Simulation summary

Task: estimate the r2SCAN ΔSCF result for Hg_Ga in IGZO [P2/m, No. 10] (Ga and Zn ordered in rows, charge -1, atom: Zn with 5 O at 1.99 to 2.12 Å, 3.2 Å from the defect) (remark: such values missed their lab check, which had only other elements).
Answer: Zn 2p binding energy shift with respect to the pristine bulk -0.56 eV, initial-state term of ΔE_B(Zn 2p) (defective minus perfect crystal) -0.56 eV and final-state relaxation contribution to the Zn 2p BE shift from the perfect-lattice value 0.00 eV